a shorted capacitor of wurtzite Ga0.67Sc0.33N (0001) between Al-ended RhAl(001) electrodes, 8 cation planes thick, ordered alloy with zigzag chains of the rarer cation, CsCl-type RhAl strained to fit the film, abrupt single-domain model by r2SCAN+rVV10 (remark: not checked against measurements) → minimum principal strain of the electrode matched to the film (tensile positive) -3.8 %, maximum principal strain of the electrode matched to the film (tensile positive) 0.0 %
tetragonal PbTiO₃(001) thin film (space group P4mm) with gold (001) top and bottom electrodes shorted together, 17 cation planes thick, PbO-terminated, fcc Au electrodes strained to the film, abrupt single-domain model by r2SCAN+rVV10 (remark: not checked against measurements) → minimum principal strain of the electrode matched to the film (tensile positive) -5.7 %, maximum principal strain of the electrode matched to the film (tensile positive) -5.7 %